rSCAN predicts that a neutral tin antisite on the tellurium site (site 1 of 3) in monoclinic Sn4GeTe5 (space group No. 12) (30 atoms per supercell, pure elements as reference) (remark: doubtful: it includes the strain energy of another functional's geometry) has a formation energy of 1.27 eV.

DFT-r2SCAN predicts that a neutral rhodium monovacancy in tetragonal Ca4RhPd3 (space group No. 123) (32 atoms per supercell, pure elements as reference) has a formation energy of 0.28 eV.

DFT-HSE06 gives a neutral fluorine interstitial defect in tetragonal ScInN2 (space group No. 115) (32 atoms per supercell, pure elements as reference) (remark: doubtful: it includes the strain energy of another functional's geometry) a formation energy of -0.39 eV.

r2SCAN+D3(BJ)+SOC predicts that a neutral zinc monovacancy (14-fold site) in orthorhombic Rh2AgZn3 (space group No. 65) (24 atoms per supercell, pure elements as reference) has a formation energy of 2.49 eV.

PET-OMAD-S (machine-learned potential) predicts that a neutral niobium antisite on the tin site in orthorhombic Nb5SnGe2 (space group No. 69) (32 atoms per supercell, pure elements as reference) has a formation energy of 1.80 eV.

DFT-HSE06 gives a neutral tin monovacancy (next to 2 Cu and 6 Ni) in rhombohedral AgCuNiSn (space group No. 166) (32 atoms per supercell, pure elements as reference) (remark: doubtful: it includes the strain energy of another functional's geometry) a formation energy of 1.46 eV.

DFT-HSE06 gives a neutral lead monovacancy (site 4 of 6) in monoclinic Pb6SnSSe6 (space group No. 8) (42 atoms per supercell, pure elements as reference) (remark: doubtful: it includes the strain energy of another functional's geometry) a formation energy of 1.99 eV.

DFT (LDA) predicts that a neutral oxygen monovacancy (next to 2 Bi and 2 Cu) in monoclinic Cu2Bi5O12 (space group No. 12) (38 atoms per supercell, pure elements as reference) (remark: doubtful: it includes the strain energy of another functional's geometry) has a formation energy of 0.44 eV.

DFT-r2SCAN predicts that a neutral sulfur monovacancy in cubic Pd3Sb2S2 (space group No. 199) (28 atoms per supercell, pure elements as reference) (remark: doubtful: the cells may differ in a second way, such as a distortion that only some of them made, so their differences needn't come from the stated change) has a formation energy of 0.98 eV.

GAM predicts that a neutral Si vacancy (next to 2 Ge, 1 Si and 1 Sn) in Si4Ge3Sn (space group Amm2) (32-atom cell, from the pure elements) (remark: doubtful: it includes the strain energy of another functional's geometry) has a formation energy of 0.88 eV.

BEEF-vdW gives a neutral platinum antisite on the copper site (site 1 of 2) in tetragonal PtCu6Zn (space group No. 123) (32 atoms per supercell, pure elements as reference) (remark: doubtful: it includes the strain energy of another functional's geometry) a formation energy of -0.02 eV.

DFT-PBEsol predicts that a neutral P-on-In antisite (site 2 of 2) in In2Al2PAs3 (space group P3m1) (32-atom cell, from the pure elements) has a formation energy of 1.71 eV.

PET-OMat-S (machine-learned potential) gives a neutral tin antisite on the hafnium site in hexagonal HfPdSn (space group No. 186) (36 atoms per supercell, pure elements as reference) a formation energy of 1.84 eV.

DFT-PBEsol predicts that a neutral platinum antisite on the tungsten site (next to 4 Ni and 8 W) in tetragonal W6PtNi (space group No. 123) (32 atoms per supercell, pure elements as reference) has a formation energy of -0.90 eV.

DFT-PBEsol predicts that a neutral zirconium monovacancy in trigonal HfZrC (space group No. 156) (27 atoms per supercell, pure elements as reference) has a formation energy of 4.86 eV.

r2SCAN+SOC predicts that a neutral platinum antisite on the silicon site in tetragonal CaPt2ZnSi (space group No. 129) (30 atoms per supercell, pure elements as reference) (remark: doubtful: it includes the strain energy of another functional's geometry) has a formation energy of 1.25 eV.

DFT-PBEsol gives a neutral hydrogen interstitial defect in cubic CaCu7O12 (space group No. 204) (40 atoms per supercell, pure elements as reference) a formation energy of -1.13 eV.

DFT-r2SCAN gives a neutral zinc monovacancy in orthorhombic BaCaZnTe3 (space group No. 63) (36 atoms per supercell, pure elements as reference) a formation energy of 2.55 eV.

DFT-r2SCAN predicts that a neutral niobium monovacancy in tetragonal NbMo2Pt (space group No. 131) (32 atoms per supercell, pure elements as reference) has a formation energy of 2.11 eV.

DFT-r2SCAN predicts that a neutral molybdenum monovacancy (site 4 of 4) in cubic NbMo15 (space group No. 221) (supercell of 32 atoms, under niobium-rich conditions) has a formation energy of 3.15 eV.

MACE-MPA-0 (machine-learned potential) gives a neutral oxygen monovacancy (site 1 of 3) in orthorhombic Y3O4Cl (space group No. 63) (32 atoms per supercell, pure elements as reference) a formation energy of 6.26 eV.

DFT-HSE06 gives a neutral Ca vacancy in Ca3Ag3As2Sb (space group P31m) (27-atom cell, from the pure elements) (remark: doubtful: it includes the strain energy of another functional's geometry) a formation energy of 3.56 eV.

DFT-HSE06 predicts that a neutral carbon monovacancy (site 2 of 4) in monoclinic HfTi5C3 (space group No. 12) (36 atoms per supercell, pure elements as reference) (remark: doubtful: it includes the strain energy of another functional's geometry) has a formation energy of 2.68 eV.

MACE-MPA-0 (machine-learned potential) gives a neutral calcium antisite on the lanthanum site in cubic CaLaPt4 (space group No. 216) (24 atoms per supercell, pure elements as reference) a formation energy of 0.49 eV.

r2SCAN+D3(BJ) gives a neutral strontium monovacancy in rhombohedral SrBi2ZrO6 (space group No. 146) (40 atoms per supercell, pure elements as reference) a formation energy of 6.40 eV.

DFT-r2SCAN predicts that a neutral tellurium antisite on the zinc site in rhombohedral CdZn3S3Te (space group No. 160) (32 atoms per supercell, pure elements as reference) has a formation energy of 3.56 eV.

DFT-r2SCAN predicts that a neutral native aluminum interstitial in orthorhombic MgPtAl (space group No. 62) (24 atoms per supercell, pure elements as reference) has a formation energy of 1.82 eV.

DFT-PBEsol gives a neutral As-on-Sb antisite in In4As3Sb (space group I-42m) (32-atom cell, from the pure elements) a formation energy of -0.26 eV.

rSCAN predicts that a neutral iridium antisite on the zirconium site in cubic Mg3ZrIr4 (space group No. 229) (32 atoms per supercell, pure elements as reference) (remark: doubtful: it includes the strain energy of another functional's geometry) has a formation energy of 3.67 eV.

DFT-HSE06 predicts that a neutral silver antisite on the aluminum site in orthorhombic BaAg2AlSe4 (space group No. 23) (32 atoms per supercell, pure elements as reference) (remark: doubtful: it includes the strain energy of another functional's geometry) has a formation energy of 3.99 eV.

PET-OMat-S (machine-learned potential) predicts that a neutral Au vacancy in NiAu2Zn (space group P4/mmm) (32-atom cell, from the pure elements) has a formation energy of 0.96 eV.

optPBE-vdW gives a neutral strontium monovacancy in rhombohedral Sr2PtNiO6 (space group No. 148) (40 atoms per supercell, pure elements as reference) (remark: doubtful: it includes the strain energy of another functional's geometry) a formation energy of 7.90 eV.